Crystal & System & Functional & Remark & Result \\
\hline
B1 magnesium oxide & Os$_{\mathrm{Mg}}$, charge -1, spin 1/2, about D4h symmetry, nucleus: Os with 6 O at 2.19 to 2.43 Å, part of the defect and with the most spin & PBEsol on HSE06 geometries & transition-metal guests' couplings missed their lab check; the orbital term is left out, and may be large; the isotropic part lacks core polarization & ¹⁸⁹Os anisotropic hyperfine parameter b (A$_∥$ = a + 2b) 41.1 MHz \\
zircon (ZrSiO$_4$) & H$_{\mathrm{i}}$-H$_{\mathrm{i}}$ complex, charge +1, spin 1/2, about C1 symmetry, nucleus: H with 1 O at 0.99 Å, part of the defect, 2.91 Å from the atom with the most spin & DD-PBE0 on HSE06 geometries & this charge is never the stable one & A$_{iso}$(¹H) 3.14 MHz; axial component b of the ¹H hyperfine tensor (with A∥ = a + 2b) 2.55 MHz; Voronoi spin population of the atom 0.003 electrons \\
bare TiN(100) & one impact of a neutral 5 eV O atom, incident along the normal, aimed at a point 0.1 Å from the highest Ti atom, on a line that passes 0.10 Å from Ti 0.2 Å below the top and 0.10 Å from N 2.2 Å below the top, slab at 0 K, at the moment of the greatest force on the projectile & r²SCAN molecular dynamics & one trajectory, not a mean & F$_{net}$ on the projectile 57.7 eV/Å; projectile distance to the closest titanium atom 1.20 Å; projectile depth coordinate measured from the host's highest atom (positive into the solid) -1.18 Å \\
cyclo[CCCH$_2$CH$_2$CCCH$_2$CH]* → cyclo[CCCH$_2$CH$_2$CCCHCH]* + H* on Ir(100) & - & rev-vdW-DF2 & not checked against measurements & reaction energy for separately adsorbed reactants and products -0.14 eV \\
luzonite Ga$_{0.75}$Al$_{0.25}$As & P$_{\mathrm{i}}$, ordered alloy & DFT (r2SCAN) & - & nearest-neighbour P–Ga distance, charge state +1 2.24 Å; nearest-neighbour P–As distance, charge state 0 2.23 Å; nearest-neighbour P–Ga distance, charge state -1 2.24 Å \\
dissociation of adsorbed CH$_3$F into adsorbed CH$_3$ and F on Rh(100) & - & RPBE//rev-vdW-DF2 & a lower path, on which other bonds change too, may exist & energy of the activated complex relative to the reactant in the gas phase 1.73 eV \\
Zn substituting for Si near the a-SiO$_2$/a-InGaZnO$_4$ interface & interface 2, depth 0.8 Å into a-SiO$_2$, 4 oxygen neighbors & TASK & one site in one model; a metastable level in HSE06; includes a wider rearrangement of the stack; involves a charge at which the stack's own anions bond to each other; not converged with the cell's size; the same calculation in HSE06 missed its lab check & (0/-1) charge transition level above the a-InGaZnO$_4$ VBM 0.46 eV \\
amorphous ZrF4 & reaction Zr(NMe2)2* + F* + Ga(NMe2)3(g) → Zr(NMe2)3* + GaF(NMe2)2(g) at a top Zr atom (originally bonded to 6 F), 1.39 nm² cell & rev-vdW-DF2//r²SCAN+rVV10 & not checked against measurements; a state may be metastable; one site of one small amorphous model & ligand uptake energy (negative = exothermic) 0.45 eV \\
polar o-HfO$_2$ co-doped on the cation sublattice with Y (3.12%) and V (3.12%) & fully relaxed at zero stress, one Hf$_{30}$YVO$_{64}$ special quasirandom structure, uniform switching path that exchanges the polar and spacer layers & HSE06 on r²SCAN+rVV10 geometries & another path to the same state is lower & calculated energy band gap (at the transition state) 3.54 eV \\
4H-SiC(000-1)–H (one H per topmost C) after F substitution at 6.1 sites per nm² & 0.98 nm² supercell & r²SCAN+rVV10 & a rebuilt layer, which a real surface needn't reach; on the hexagonally stacked one of this polytype's two terraces; this method missed its lab check on level shifts & vacuum level offset between the modified and unmodified surfaces (modified minus unmodified), referenced to the bulk-like region of the slab 2.27 eV \\
carbon interfacial diffusion at the coincidence-lattice interface of Cu(111) against N-terminated WC-type TaN(0001) & 4:3 lattice match, 30° rotation, strains of -0.6% and -0.6% in TaN & DFT (r2SCAN) & this method missed its lab check; an idealized interface & activation enthalpy of diffusion in the [-101] direction, including any defect formation enthalpy 1.39 eV; activation enthalpy of diffusion in the [1-21] direction, including any defect formation enthalpy 1.39 eV; change in diffusion activation energy from bulk to boundary (direction of lowest activation energy) 0.23 eV; difference between grain-boundary and bulk activation energies plus segregation energy (lowest-barrier direction) -0.10 eV \\
hydroxylated (101) face of α-cristobalite SiO$_2$ with 4.9 OH nm⁻² present as single silanols & band of the O-H stretch of hydrogen-bonded OH bonded to Hf and Si (one mode per cell) at the reacting site before the step O-HfCl3* + H2Se → O-HfCl2(SeH)* + HCl (earlier: HfCl4 binds at O-H and loses Cl as HCl), 1.6 nm² surface cell & rev-vdW-DF2 & - & average length of the stretching bonds 0.990 Å \\